Computed values

We ran r2SCAN ΔSCF on r2SCAN+rVV10 geometries on a surface Zn atom (bonded to 3 O, and to S of the adsorbate; 0.1 Å above the adsorbate-free surface's top heavy atom; Zn-O 1.96 to 2.09 Å, Zn-adsorbate S 2.34 Å) beside reacted H2S (split into SH (on Zn) and H (on O)) on bare wurtzite ZnO(10-10) (coverage 0.75 per nm²) (remark: its lab check passed, but had no case like this; other products may be lower) and found that its core-level Zn 2p3/2 binding-energy shift (relative to the substrate's own line) is 0.81 eV, its initial-state part of the Zn 2p3/2 shift (relative to the substrate's own line) is 0.79 eV and its final-state (screening) part of the Zn 2p3/2 shift (relative to the substrate's own line) is 0.02 eV.